Simulation summary

With r2SCAN, we obtain for LaCoSn3 (space group I4mm) a Co–Sn nearest-neighbor distance of 2.43 Å and a La–Sn nearest-neighbor distance of 3.37 Å.

With r2SCAN, we obtain for Cu2ZrTe2Se (space group C2/m, no. 12) a Cu–Se nearest-neighbor distance of 2.42 Å, a Cu–Te nearest-neighbor distance of 2.58 Å and a Zr–Se nearest-neighbor distance of 2.66 Å.

With r²SCAN+rVV10, we obtain for NH4Sn(C2O4)F (space group P21/c, no. 14) a N–H nearest-neighbor distance of 1.03 Å, a C–O nearest-neighbor distance of 1.23 Å, a H–F nearest-neighbor distance of 1.77 Å and a Sn–F nearest-neighbor distance of 2.06 Å.

Calculations on Ca7Pd3 (space group P63mc) with r2SCAN yield a Ca–Pd nearest-neighbor distance of 2.89 Å.

Calculations on Ti2Te (space group Pnnm) with r2SCAN yield a Ti–Te nearest-neighbor distance of 2.74 Å.

Calculations on Sc5Zr (space group Cm, no. 8) with r2SCAN yield a Sc–Sc nearest-neighbor distance of 3.18 Å and a Sc–Zr nearest-neighbor distance of 3.19 Å.

Calculations on C6H8Na2O11S2 (space group P-1) with r²SCAN+rVV10 yield a H–O nearest-neighbor distance of 0.97 Å, a H–C nearest-neighbor distance of 1.08 Å, a C–O nearest-neighbor distance of 1.35 Å, a C–C nearest-neighbor distance of 1.38 Å, an O–S nearest-neighbor distance of 1.45 Å and a Na–O nearest-neighbor distance of 2.23 Å.

Calculations on Pd8InSb2 (space group Cm, no. 8) with r2SCAN yield a Pd–Sb nearest-neighbor distance of 2.59 Å and a Pd–In nearest-neighbor distance of 2.63 Å.